DFT results

LaRu₄Bi₁₂ (space group Im3̄, cubic) was studied in DFT-r2SCAN, where its volume equals 27.0 Å³ per atom.

GdHO (space group Pnma, orthorhombic) was studied in DFT-PBE, where its volume equals 12.8 Å³ per atom.

Within r2SCAN+rVV10, KVO2(OH) (space group Pm) is found to have a volume of 10.1 Å³ per atom.

Within r2SCAN+U+rVV10, NaCrPO₄ (space group P1̄, triclinic) is found to have a volume of 11.8 Å³ per atom.